First-principles data

Task: estimate the r2SCAN+rVV10 result for the Ta(110) surface carrying 13.0 adsorbed chlorine atoms per nm², with no termination before adsorption (0.92 nm² supercell) (remark: from a provisional projection).
Answer: average back-bond ICOHP to Ta before surface modification (bonds that stay intact, surface Ta that receives 3 added Cl) -2.38 eV and bond-averaged ICOHP for intact back bonds from surface Ta with 3 added Cl to neighboring Ta, after modification -2.07 eV